PET-MAD-S 1.6 (machine-learned potential) run on ZnPt3Sr2Ge4 [C222, no. 21], substitutional Si impurity at the Ge site (Si(Ge)) (site 3 of 3), on 1 of 12 sublattice sites finished: substitution energy = -0.21 eV
r²SCAN run on Ga2NiRh4Mn [P4/mmm, no. 123], substitutional Zn impurity at the Ni site (Zn(Ni)), on 1 of 4 sublattice sites finished: substitution energy = -0.86 eV
mBEEF run on GeSiO4 [Pmmm], F substituting for O (next to 3 Ge), 1 in 32 (remark: doubtful: it includes the strain energy of another functional's geometry) finished: substitution energy = 2.77 eV
rVV10 run on PtSnNbS6 [P3m1, no. 156], substitutional Cr impurity at the Pt site (Cr(Pt)), on 1 of 4 sublattice sites finished: substitution energy = -0.24 eV
MACE-MPA-0 (machine-learned potential) run on zirconium germanate [C2/c, no. 15], substitutional Si impurity at the Ge site (Si(Ge)), on 1 of 4 sublattice sites finished: substitution energy = -3.00 eV
SevenNet-0 (machine-learned potential) run on indium(I) selenide [P-3m1, no. 164], substitutional Pb impurity at the In site (Pb(In)), on 1 of 18 sublattice sites finished: substitution energy = 0.04 eV
rVV10 run on Pb5S2SeTe2 [C2, no. 5], substitutional Bi impurity at the S site (Bi(S)) (site 1 of 2), on 1 of 6 sublattice sites finished: substitution energy = 2.20 eV
HSE run on InAl4P5 [I-4m2], Sn substituting for In, 1 in 5 finished: substitution energy = 1.67 eV
r²SCAN run on enargite-type Cu3SbS4, substitutional Ge impurity at the Sb site (Ge(Sb)), on 1 of 4 sublattice sites finished: substitution energy = -1.03 eV
AM05 run on Al3Pt5 [Pbam, no. 55], substitutional As impurity at the Al site (As(Al)) (next to 2 Al and 10 Pt), on 1 of 12 sublattice sites (remark: doubtful: it includes the strain energy of another functional's geometry) finished: substitution energy = 2.79 eV
HSE run on potassium ferrite [I-42d, no. 122], substitutional Pb impurity at the Fe site (Pb(Fe)), on 1 of 8 sublattice sites (remark: doubtful) finished: substitution energy = 3.49 eV
HSE run on Al6Cu3Ag [P3m1, no. 156], substitutional Pd impurity at the Cu site (Pd(Cu)) (site 1 of 3), on 1 of 12 sublattice sites (remark: doubtful) finished: substitution energy = -2.18 eV
BEEF-vdW run on NiCoHf2 [P4/mmm, no. 123], substitutional Ti impurity at the Hf site (Ti(Hf)), on 1 of 16 sublattice sites (remark: doubtful: it includes the strain energy of another functional's geometry) finished: substitution energy = 0.22 eV
r²SCAN run on InCd2AgS4 [Cm, no. 8], substitutional Bi impurity at the S site (Bi(S)) (next to 1 Ag, 1 Cd and 2 In), on 1 of 16 sublattice sites finished: substitution energy = 2.25 eV
r²SCAN run on AlCu4Sc [F-43m, no. 216], substitutional Sn impurity at the Al site (Sn(Al)), on 1 of 4 sublattice sites finished: substitution energy = 0.31 eV
r2SCAN+SOC run on CuGeAsS [R3m, no. 160], substitutional Si impurity at the Ge site (Si(Ge)), on 1 of 13 sublattice sites finished: substitution energy = -0.36 eV
GGA-PBEsol run on TiPo [P6_3/mmc, no. 194], substitutional Zr impurity at the Ti site (Zr(Ti)), on 1 of 18 sublattice sites finished: substitution energy = -0.47 eV
r²SCAN run on Pb3La5S [P6_3/mcm, no. 193], substitutional Bi impurity at the Pb site (Bi(Pb)), on 1 of 12 sublattice sites finished: substitution energy = -0.64 eV
MACE-MPA-0 (machine-learned potential) run on Ni3Sn [P63/mmc], Rh substituting for Ni, 1 in 18 finished: substitution energy = -0.10 eV
HSE run on Ni3Ge2 [P2/c], As substituting for Ge (6-fold site), 1 in 12 finished: substitution energy = 0.14 eV
r²SCAN run on Pd3Ni [C2/m], Pt substituting for Pd (site 1 of 3), 1 in 24 (remark: doubtful: it includes the strain energy of another functional's geometry) finished: substitution energy = -0.19 eV
r²SCAN run on Pd6Ge2Sb [P31m], Pb substituting for Sb, 1 in 6 (remark: doubtful) finished: substitution energy = 0.58 eV
r²SCAN run on HfCo2Si2 [I4/mmm, no. 139], substitutional Na impurity at the Hf site (Na(Hf)), on 1 of 5 sublattice sites finished: substitution energy = 2.66 eV
r2SCAN+rVV10 run on wolframite-type nickel molybdate [P2/c, no. 13], substitutional Hf impurity at the Ni site (Hf(Ni)), on 1 of 4 sublattice sites (remark: not the ground state) finished: substitution energy = -5.63 eV
GGA-PBEsol run on Mg5Rh6Cu [C2/m], Pd substituting for Rh (next to 2 Cu, 6 Mg and 6 Rh), 1 in 12 finished: substitution energy = -0.77 eV
r²SCAN run on ZnNb4Si [P4/mcc, no. 124], substitutional Al impurity at the Si site (Al(Si)), on 1 of 4 sublattice sites finished: substitution energy = 1.32 eV
r2SCAN+D4 run on Cd2KF5 [Immm, no. 71], substitutional O impurity at the F site (O(F)) (3-fold site), on 1 of 20 sublattice sites (remark: doubtful: it includes the strain energy of another functional's geometry) finished: substitution energy = 3.81 eV
r²SCAN run on D019 Fe3Ge [P63/mmc], Cu substituting for Ge, 1 in 6 finished: substitution energy = 0.57 eV
SOGGA run on W2SSeTe2 [P3m1, no. 156], substitutional P impurity at the S site (P(S)), on 1 of 4 sublattice sites (remark: doubtful: it includes the strain energy of another functional's geometry) finished: substitution energy = 1.30 eV
HSE run on Sc6Y2O [Fm-3m, no. 225], substitutional Hf impurity at the Y site (Hf(Y)), on 1 of 8 sublattice sites finished: substitution energy = -0.12 eV
BEEF-vdW run on AlZn2Ti5 [I4/mmm, no. 139], substitutional Nb impurity at the Ti site (Nb(Ti)) (next to 4 Al and 8 Ti), on 1 of 20 sublattice sites finished: substitution energy = 0.11 eV
HSE run on Ni4Y2GeSb3 [P-4m2, no. 115], substitutional As impurity at the Sb site (As(Sb)) (4-fold site), on 1 of 12 sublattice sites finished: substitution energy = -0.63 eV